First-principles data

When a film of Ta3I7(110) on Sr2PdO3(001) is calculated with r²SCAN+rVV10, the work per unit area to separate the interface into two free surfaces is 0.23 J/m², the shortest interfacial contact distance is 2.94 Å and the interface dipole is 1.97 eV.

We ran r²SCAN+rVV10 on Ibam SiSe2(110) on P-4m2 Si3Ge(210) [diamond structure (310)] and found that its work per unit area to separate the interface into two free surfaces is 0.27 J/m², its shortest interfacial contact distance is 2.54 Å and its interface dipole is -0.82 eV.

We ran r²SCAN+rVV10 on a film of CaI2(0001) on PtO2(010) and found that its work per unit area to separate the interface into two free surfaces is 0.19 J/m², its shortest interfacial contact distance is 3.03 Å and its interface dipole is -0.55 eV.

We ran r²SCAN+rVV10 on Im-3m K(100) on Pmmn RuB2(110) and found that its work per unit area to separate the interface into two free surfaces is 1.18 J/m², its shortest interfacial contact distance is 2.95 Å and its contact potential across the interface is -3.21 eV.

When a film of FeNi3(110) on PtTe2(0001) is calculated with r²SCAN+rVV10, the work per unit area to separate the interface into two free surfaces is 2.12 J/m², the shortest interfacial contact distance is 2.48 Å and the contact potential across the interface is -0.13 eV.

We ran r²SCAN+rVV10 on a film of YSb(100) on CsAgO(110) (remark: this method failed a lab check: work of separation) and found that its work per unit area to separate the interface into two free surfaces is 0.54 J/m².

We ran r²SCAN+rVV10 on a film of TiSi(001) on cubic ZnS(110) (remark: this method failed a lab check: work of separation) and found that its work per unit area to separate the interface into two free surfaces is 1.02 J/m².

When Fm-3m Th(100) on Fm-3m MgSe(100) is calculated with r²SCAN+rVV10 (remark: this method failed a lab check: work of separation), the work per unit area to separate the interface into two free surfaces is 1.02 J/m².

When the interface between Au(111) and Y2SiO5(001) is calculated with r²SCAN+rVV10 (remark: this method failed a lab check: a work of adhesion's change between two substrates), the reversible work per unit area to separate the interface into two free surfaces is 0.76 J/m², the work of adhesion (capped at twice the metal surface energy) is 0.76 J/m² and the contact angle (CA) is 112 degrees.

We ran r²SCAN+rVV10 on a film of HoHg(110) on CsAgO(110) (remark: this method failed a lab check: work of separation) and found that its work per unit area to separate the interface into two free surfaces is 2.02 J/m².

When Ir(001) on Sn-ended SrSnO3(010) (orthorhombic perovskite structure) is calculated with r²SCAN+rVV10 (remark: this method failed a lab check: a work of adhesion's change between two substrates), the reversible work per unit area to separate the interface into two free surfaces is 2.37 J/m², the work of adhesion (capped at twice the metal surface energy) is 2.37 J/m² and the contact angle (CA) is 109 degrees.

When P42/mnm TaO2(110) on Pnma Sr3SiO(010) is calculated with r²SCAN+rVV10 (remark: this method failed a lab check: work of separation), the work per unit area to separate the interface into two free surfaces is 2.08 J/m².

We ran r²SCAN+rVV10 on Pnma Bi2S3(100) on P63cm YInO3(11-20) and found that its work per unit area to separate the interface into two free surfaces is 0.52 J/m², its shortest interfacial contact distance is 2.27 Å and its interface dipole is 0.15 eV.

We ran r²SCAN+rVV10 on a film of CaO2(001) on ferroelectric orthorhombic ZrO2(100) and found that its work per unit area to separate the interface into two free surfaces is 0.85 J/m², its shortest interfacial contact distance is 2.16 Å and its interface dipole is -1.35 eV.

We ran r²SCAN+rVV10 on a film of Pr2O2Se(0001) on MgO2H2(0001) and found that its work per unit area to separate the interface into two free surfaces is 0.77 J/m², its shortest interfacial contact distance is 1.56 Å and its interface dipole is 1.68 eV.

When P63/mmc AlTi4N3(0001) on P42/mnm RuO2(100) is calculated with r²SCAN+rVV10, the work per unit area to separate the interface into two free surfaces is 5.89 J/m², the shortest interfacial contact distance is 1.86 Å and the contact potential across the interface is -0.90 eV.